The Sc-vacancy pair (Sc_Zr–V_O) in monoclinic zirconia (charge +1, on the O site with 3 Zr at 2.05 to 2.16 Å, atom: Sc with 6 O at 2.06 to 2.25 Å, part of the defect) was studied in DFT (r2SCAN), where its QTAIM atomic charge of Sc in the ground state equals 2.08 e. The Mg-N pair (Mg_Sc–N_O) in cubic scandium oxide (0 charge state, on the scandium site with 6 oxygen neighbors between 2.08 and 2.16 Å) was studied in DFT (r2SCAN), where its Bader partial charge q on one scandium atom lying 4.5 Å from the defect center equals 2.07 e and its Bader partial charge q on one scandium atom lying 5.6 Å from the defect center equals 2.06 e.